Calculated properties

Formula & Space group & Case & Theory & max. power factor/τ (Seebeck magnitude ≥ 100 μV/K, T = 300 K) [×10¹⁰ W/(m K² s)] & max. power factor/τ (Seebeck magnitude ≥ 100 μV/K, T = 600 K) [×10¹⁰ W/(m K² s)] \\
\hline
BaSe3 & P-421m & electrons & HSE06 with spin–orbit coupling & 5.5 & 28 \\